With HSE, we obtain for an yttrium–scandium defect pair (Y<sub>Zr</sub>–Sc<sub>Zr</sub>) in monoclinic O<sub>2</sub>Zr [P2<sub>1</sub>/c, #14] (charge -1, spin 1/2, about C1 symmetry, nucleus: Zr with 7 O at 2.06 to 2.19 Å, 2.18 Å from the atom with the most spin) (remark: this charge is never the stable one; the isotropic part is numerically unsure by about 3 MHz; the isotropic part lacks core polarization) an isotropic ⁹¹Zr hyperfine coupling a of 10.8 MHz.